Simulation summary

Compound; Case; Method; Remark; Initial-state contribution to the O 1s binding energy shift from the average over O atoms in the defect-free film [eV]; Initial-state O 1s core-level binding energy shift relative to the same atom in the defect-free structure [eV]
amorphous InGaZnO4 (cooled at 3 K/ps); "O atom (bonded to 2 Ga and 2 Zn; 3.37 Å from the defect) at interstitial H (charge -1; as a hydroxyl; nearest metals Ga at 2.2 Å, In at 2.5 Å, Zn at 2.6 Å, Ga at 2.7 Å and Ga at 2.8 Å)"; r2SCAN; "not checked against measurements; a learned potential made the glass; it may ionize in a larger cell; metals trap two of the electrons, and in HSE06 such forms are almost never as stable as charge +1; includes a lasting rearrangement of the glass; without the cell's charged background, about 0.2 eV higher per unit of positive charge; with the core hole its sign may differ"; 0.72; 0.00